Calculated properties

formula	symmetry	system	method	volume [Å³ per atom]
Ni8Y2SiGe	Immm	+1% (001) biaxial strain	r2SCAN	13.7
In2ZnMg	R-3m	-	HSE06	22.3